Simulation summary

Q: What does WC give for trigonal Pb$_2$GeS$_2$Se in P3m1?
A: The hole effective mass (harmonic mean over directions) is 0.191 m0.

Task: estimate the r2SCAN+D3(BJ) result for hexagonal GaBNAs in P$\bar{6}$m2 (remark: doubtful: the gap is so narrow that the bands may be inverted).
Answer: hole effective mass (harmonic mean over directions) 0.111 m0

Task: estimate the PBEsol result for tetragonal MgSnZn$_2$O$_4$ in P$\bar{4}$2m (uniaxially strained by +1.6% along [001], zero transverse strain) (remark: doubtful).
Answer: hole effective mass (harmonic mean over directions) 1.562 m0

Q: What does LDA give for rhombohedral Sb$_3$AsSe$_3$ in R3m (uniaxially strained by -2.4% along [1$\bar{1}$00]) (remark: doubtful)?
A: The hole effective mass (harmonic mean over directions) is 0.648 m0.